c-[CH(CH2CH3)CH2CH2CH2CH2] adsorbed on Ni2Al3(10-11) with Al termination
functional: detailed balance with unit sticking on rev-vdW-DF2
remark: this method missed its lab check on binding energies
base-10 logarithm of the desorption rate constant in s⁻¹ at 200 °C: 10.7
base-10 logarithm of the desorption rate constant in s⁻¹ at 300 °C: 11.7
base-10 logarithm of the desorption rate constant in s⁻¹ at 400 °C: 12.3

NHNH adsorbed on the Rh(100) surface
functional: detailed balance with unit sticking on RPBE//rev-vdW-DF2
remark: the same calculation in rev-vdW-DF2 missed its lab check on binding energies
base-10 logarithm of the desorption rate constant in s⁻¹ at 200 °C: -3.8
base-10 logarithm of the desorption rate constant in s⁻¹ at 300 °C: -0.1
base-10 logarithm of the desorption rate constant in s⁻¹ at 400 °C: 2.5

AlCl2F(ads) on NiAl(100) with Al termination
functional: detailed balance with unit sticking on RPBE//rev-vdW-DF2
remark: the same calculation in rev-vdW-DF2 missed its lab check on binding energies
base-10 logarithm of the desorption rate constant in s⁻¹ at 200 °C: -3.4
base-10 logarithm of the desorption rate constant in s⁻¹ at 300 °C: 0.1
base-10 logarithm of the desorption rate constant in s⁻¹ at 400 °C: 2.6

CH3F(ads) on Mo5Si3(110) with Si termination
functional: detailed balance with unit sticking on r2SCAN+rVV10//rev-vdW-DF2
remark: the same calculation in rev-vdW-DF2 missed its lab check on binding energies
base-10 logarithm of the desorption rate constant in s⁻¹ at 200 °C: 11.6
base-10 logarithm of the desorption rate constant in s⁻¹ at 300 °C: 11.9
base-10 logarithm of the desorption rate constant in s⁻¹ at 400 °C: 12.1